[PBEsol ΔSCF on r2SCAN+rVV10 geometries] OH-terminated m-HfO2(001) (7.6 bridging OH nm⁻²), surface Hf atom (bonded to 6 O, and to O of the adsorbate; 1.0 Å below the adsorbate-free surface's top heavy atom) beside the adsorbed product of the step O-Hf(C5H5)(NMe2)2* + H2O → O-Hf(C5H5)(NMe2)(OH)* + HNMe2 (earlier: HfCp(NMe2)3 binds at O-H and loses NMe2 as HNMe2), at a coverage of 0.95/nm² (remark: its lab check passed, but had no case like this; the product may have lower forms; less sure for a transition metal in a compound): Hf 4f7/2 BE shift from the substrate signal = 0.04 eV